DFT results

amorphous BN (sp²-bonded) containing one interstitial Al atom, ε_F = E_g/2, referenced to the VBM / HSE06 on r2SCAN geometries (remark: not checked against measurements; the glass is a bond-switching model) / energetically favored charge state 1 e
excess Cu atom in non-crystalline InGaZnO₄, ε_F = E_g/2, referenced to the VBM / PBEsol on r2SCAN geometries (remark: not checked against measurements; a learned potential made the glass) / energetically favored charge state 2 e
amorphous BN (sp²-bonded) containing one interstitial Li atom, ε_F = E_g/2, referenced to the VBM / PBEsol on r2SCAN geometries (remark: not checked against measurements; the glass is a bond-switching model) / energetically favored charge state 1 e
interstitial Ga in p-OSG (SiCOH), CH3/Si = 2/3, ε_F = E_g/2, referenced to the VBM / HSE06 on r2SCAN geometries (remark: not checked against measurements; the glass is a bond-switching model) / energetically favored charge state 1 e